First-principles data

## WO3(001) with a W2B(001) overlayer
r2SCAN+rVV10 results
shortest film–substrate distance: 2.09 Å
dipole-induced potential shift at the interface: -0.371 eV

## InF3(0001) with a Ti(0001) overlayer
r2SCAN+rVV10 results
shortest film–substrate distance: 2.05 Å
dipole-induced potential shift at the interface: -1.45 eV

## cubic ZnS(111)A with a PdCoO2(0001) overlayer
r2SCAN+rVV10 results
shortest film–substrate distance: 2.39 Å
dipole-induced potential shift at the interface: 0.863 eV

## SrF2(111) with a DyH2(111) overlayer, lattice match 2
r2SCAN+rVV10 results
shortest film–substrate distance: 2.26 Å
dipole-induced potential shift at the interface: 1.22 eV